DFT results

| Compound | Space group | Case | Functional | Remark | Result |
|---|---|---|---|---|---|
| wurtzite BeO | No. 186 | F in an interstitial position, minimum-energy geometry along the jump path | r2SCAN | a rival form or path lies close; not checked against measurements | lowest eigenvalue of the elastic dipole tensor in charge state +1, with the Fermi level at the VBM (positive for lattice expansion) 10.7 eV; intermediate principal double-force moment of the defect (elastic dipole, positive = expansive), charge +1, Fermi level at the top of the valence band 14.5 eV; highest principal component of the elastic dipole tensor, P_max (charge state +1, Fermi level at the valence band maximum, positive for expansion of the host) 28.1 eV |
| Rh(CH2CHCH2)(CO)2(a) → Rh(CH2CHCH)(CO)2(a) + H(a) on the Rh(100) facet | - | - | harmonic transition-state theory on r²SCAN+rVV10//rev-vdW-DF2 | the same calculation in rev-vdW-DF2 missed its lab check on barriers; it probably has a faster way to split | log10 of the forward rate constant in s⁻¹ at 200 °C 10.5; log10 of the forward rate constant in s⁻¹ at 300 °C 11.0; log10 of the forward rate constant in s⁻¹ at 400 °C 11.3; 300 °C reverse rate constant per site at unit coverages, log10(k/s⁻¹) 7.1; log10 of the fraction of gas-phase collisions with the surface that lead to reaction at 300 °C 0.0 |
| Pd on Al sites at the (211) twin boundary in θ-CuAl2 | - | Al substitutional site, 0.9 Å off the boundary plane, 1 solute/0.74 nm² | r2SCAN | not checked against measurements | segregation energy relative to a substitutional site in bulk CuAl2 (negative = favorable segregation) -0.48 eV |
| Cl-terminated m-HfO2(-111) (9.2 Cl nm⁻²) | - | ligand transfer Cl* + HCOOH → HCOO* + HCl, which hands HCOO to a top Hf atom (originally bonded to 4 O and 3 Cl), surface unit cell of 1.31 nm² | RPBE//r²SCAN+rVV10 | not checked against measurements; a far lower form of the product probably exists; includes the strain of a crowded layer; the product has a lower form | reaction energy from the separated reactants to the separated products 0.43 eV |